First-principles data

Task: estimate the r2SCAN ΔSCF on r2SCAN+rVV10 geometries result for an F atom (bonded to Si of the surface) of reacted ClF3 (split into ClF (with no bond to the surface), CH3F (with CH3 from the slab, with no bond to the surface) and F (on Si)) on amorphous SiO₂ bearing 4.1 silicon-bound CH₃ groups per square nanometer (areal coverage of 0.69 per square nanometer) (remark: not checked against measurements; one small patch, and a learned potential made the glass; other products may be lower).
Answer: F 1s CLS w.r.t. site-averaged Cl-bound F in ClF₃(g) -0.89 eV, initial-state part of the F 1s shift (relative to F bonded to Cl in gaseous ClF3, the mean over its unlike such atoms) -1.12 eV and final-state (screening) part of the F 1s shift (relative to F bonded to Cl in gaseous ClF3, the mean over its unlike such atoms) 0.23 eV